## intermediate of the gas-phase ligand exchange MgCp2 + AlH3 → MgHCp + AlH2Cp, total spin 0, having both the existing and the new bonds
r2SCAN-D4//ωB97X-D3(BJ) results
remark: not checked against measurements
enthalpy at 298 K relative to the separated reactants: -93.7 kJ/mol

## exit-channel complex of the gas-phase RuCl2(CO)3 + Al(CH3)3 → Ru(CH3)Cl(CO)3 + Al(CH3)2Cl ligand exchange, S = 0
ωB97M-V//ωB97X-D3(BJ) results
remark: not checked against measurements
enthalpy at 298 K relative to the separated reactants: -256.6 kJ/mol

## product complex of the gas-phase ligand exchange Sb(N(CH3)2)3 + AlH3 → SbH(N(CH3)2)2 + AlH2(N(CH3)2), S = 0
PW6B95-D3(BJ)//ωB97X-D3(BJ) results
remark: not checked against measurements
enthalpy at 298 K relative to the separated reactants: -224.7 kJ/mol

## encounter complex of Ta(CH3)3Cl2 and SiCl2 preceding the gas-phase insertion that yields Ta(SiCl2CH3)(CH3)2Cl2, S = 0
r2SCAN-D4//ωB97X-D3(BJ) results
remark: not checked against measurements
enthalpy at 298 K relative to the separated reactants: -13.5 kJ/mol